Computed values

Crystal  Space group  System  Method  Remark  Result
Zr3Hf2TiGe2P  Amm2  -  DFT (PBEsol)  -  mean density of states in a window of roughly ±0.4 eV centred on E_F 0.442 states/eV per atom; mixing energy relative to Zr3Ti3Ge2P and Zr3Hf3Ge2P in the P-62m structure 6.827 meV per atom
LaIrO4  P21/c  -  r2SCAN+rVV10  -  heat of formation -2.08 eV/atom
Y8PtSe3S4  R-3m  neutral S-on-Se antisite, 32-atom cell, from the pure elements  r2SCAN+SOC  doubtful: it includes the strain energy of another functional's geometry  formation energy E_f -0.48 eV
La2Sc2Ge2C  I4/mmm  -  DFT (r2SCAN)  -  cell volume per atom 23.1 Å³/atom
GaAlAsSb  P3m1  Ge_Sb (next to 4 Ga), on 1 of 9 sublattice sites  hybrid DFT (HSE06)  doubtful: it includes the strain energy of another functional's geometry  ΔE_sub 0.71 eV
Y3Pd2Sn3(10-10) surface  P-62m  t_film = 19.6 Å  hybrid DFT (HSE06)  doubtful: it includes the strain energy of another functional's geometry  surface energy 1.32 J m-2
FeIr3  P4/mmm  Be substituting for Fe, 1 in 8  PBEsol+DMFT  -  highest long-lived on-site d-electron moment in the paramagnetic (PM) phase 1.098 μB; largest unscreened (instantaneous) d-shell local moment 2.129 μB
Sc6Sb3AsSe2(010) surface  C2/m  t_film = 11.8 Å  DFT (r2SCAN)  -  average nearest-neighbor distance 2.737 Å; film thickness (nucleus to nucleus) 10.60 Å; shortest interatomic distance 2.614 Å
Zr2Ti2VC5  R-3m  B_C (next to 3 Ti and 3 Zr), on 1 of 20 sublattice sites  SOGGA  -  ΔE_sub 1.00 eV
ScNbCo4  F-43m  neutral O_i, 24 atoms/cell  DFT (PBEsol)  -  mean density of states in a window of roughly ±0.4 eV centred on E_F 1.227 states/eV per atom
VMo(101) surface  P4/nmm  t_film = 10.9 Å  r2SCAN+D3(BJ)+SOC  doubtful: it includes the strain energy of another functional's geometry  surface energy 3.63 J m-2
Y2Pd2In  P4/mbm  (100) surface, 3.8 Å film  HISS  -  vacuum work function 3.25 eV